Calculated properties

Task: estimate the DFT (r2SCAN) result for W2Nb3 (space group Fmmm).
Answer: E_f 0.0 eV atom⁻¹

Task: estimate the DFT (PBEsol) result for barium disilicide (space group P6/mmm).
Answer: D(E) averaged from about 0.2 eV below to about 0.2 eV above EF 0.573 states/eV per atom and mean magnitude of the group velocity on the Fermi surface 5.516 10⁵ m/s

Task: estimate the DFT (LDA) result for Hf2TiRuN4 (space group Pmmm).
Answer: E_f -1.8 eV atom⁻¹

Task: estimate the PBE+D3(BJ) result for In4Se3S (space group P3m1).
Answer: mean atomic volume 28 Å^3/atom

Task: estimate the PBE+D3(BJ) result for α-quartz SiO2 (space group P3221) (remark: doubtful: it includes the strain energy of another functional's geometry).
Answer: relative energy E_rel (reference: I-4m2 structure) -91.79 meV/atom

Q: What does DFT (r2SCAN) give for NiPbC (space group F-43m)?
A: The D(E) averaged from about 0.2 eV below to about 0.2 eV above EF is 0.522 states/eV per atom and the mean magnitude of the group velocity on the Fermi surface is 5.585 10⁵ m/s.

Task: estimate the DFT (r2SCAN) result for Dion–Jacobson layered perovskite CsLaNb2O7 (+2% axial strain in the [100] direction).
Answer: calculated VBM–CBM gap 2.0 eV

Q: What does DFT (PBEsol) give for Ag3AuCu2Sn2 (space group Amm2) ((001) plane strained biaxially by -0.75%)?
A: The mean atomic volume is 17 Å^3/atom.

Q: What does HSE06@PBE give for beta-germanium nitride ((0001) plane strained biaxially by -2.4%)?
A: The calculated VBM–CBM gap is 3.9 eV.

Q: What does DFT (PBE) give for Sc3Ga2N5 (space group C2/m) (remark: doubtful: it includes the strain energy of another functional's geometry)?
A: The E_f is -1.1 eV atom⁻¹.

Task: estimate the SevenNet-l3i5 (machine-learned potential) result for YSc2InN4 (space group I-4m2) (+0.75% biaxial strain in the (001) plane).
Answer: total energy per atom referenced to zero strain 1.362 meV/atom and average in-plane stress (σxx + σyy)/2 (tensile > 0) 2.246 GPa

Q: What does GLLB-SC give for InGa3P2As2 (space group Pmm2) (+0.5% biaxial strain in the (001) plane)?
A: The calculated VBM–CBM gap is 1.3 eV.